r²SCAN+rVV10 run on MgPbBr4 [P2/m, No. 10] finished: reciprocal of the direction-averaged inverse hole effective mass = 0.848 m_0
DFT-r2SCAN run on In5Ga3P4As4 [Cm] finished: reciprocal of the direction-averaged inverse hole effective mass = 0.150 m_0, alloy formation enthalpy from the Pmc21 parent compounds In2PAs and Ga2PAs = 26.45 meV per atom